r2SCAN+rVV10 shifted to the HSE06 gap predicts that Cs3AuCl2 (space group Immm) has a threshold energy for direct absorption of 1 per micrometer of 3.73 eV, a calculated absorption onset relative to the band gap of 0.00 eV, a threshold energy for direct absorption of 10 per micrometer of 4.06 eV, an absorption coefficient at 589 nm from direct transitions of 0.00 per μm and a photovoltaic efficiency limit of a 0.5 μm film from direct optical transitions of 0.5 %. r2SCAN+rVV10 shifted to the HSE06 gap gives C16H26Cl2N2O16 (space group P-1) a threshold energy for direct absorption of 1 per micrometer of 3.97 eV, a calculated absorption onset relative to the band gap of 0.08 eV, a threshold energy for direct absorption of 10 per micrometer of 4.29 eV, an absorption coefficient at 589 nm from direct transitions of 0.00 per μm and a photovoltaic efficiency limit of a 0.5 μm film from direct optical transitions of 0.0 %. r2SCAN+rVV10 shifted to the HSE06 gap predicts that C4H8Cl2O (space group C2/c) has a threshold energy for direct absorption of 1 per micrometer of 6.21 eV, a calculated absorption onset relative to the band gap of 0.71 eV, a threshold energy for direct absorption of 10 per micrometer of 7.35 eV, an absorption coefficient at 589 nm from direct transitions of 0.00 per μm and a photovoltaic efficiency limit of a 0.5 μm film from direct optical transitions of 0.0 %. r2SCAN shifted to the HSE06 gap gives Na3Y2ScS6 (space group C2/m) a threshold energy for direct absorption of 1 per micrometer of 3.92 eV, a calculated absorption onset relative to the band gap of 0.84 eV, a threshold energy for direct absorption of 10 per micrometer of 4.01 eV, an absorption coefficient at 589 nm from direct transitions of 0.00 per μm and a photovoltaic efficiency limit of a 0.5 μm film from direct optical transitions of 0.2 %.